Computed values

Sc-Ag-Al-In compound Sc4Ag4Al3In (Imm2, no. 44)
functional: DFT-LDA
remark: doubtful: it includes the strain energy of another functional's geometry
ΔE_mix vs. P-6m2 ScAgIn and P-6m2 ScAgAl: 2.371 meV per atom